Calculated properties

Crystal, Space group, System, Method, Ionisation energy [eV]
BaCaZnAs2(110) surface, Cmc2_1, slab thickness = 12.5 Å, HSEsol, 3.2
VNbO4(110) surface, C2/m, slab thickness = 3.7 Å, r²SCAN, 5.2